First-principles data

| compound | symmetry | functional | remark | result |
|---|---|---|---|---|
| Au₃AgBi₂ | I4/mmm, no. 139 | HSE12s | - | density of electronic states g(E) within roughly 0.2 eV on either side of the Fermi level 0.344 states/eV per atom |
| RuCuBi₂O₆ | R3, no. 146 | PBEsol | not the ground state; doubtful: the cell's symmetry or starting geometry may have kept it from a lower structure | density of electronic states g(E) within roughly 0.2 eV on either side of the Fermi level 0.604 states/eV per atom; spin polarization ratio near the Fermi energy -14.44 %; maximum site-projected spin moment 0.645 μ_B |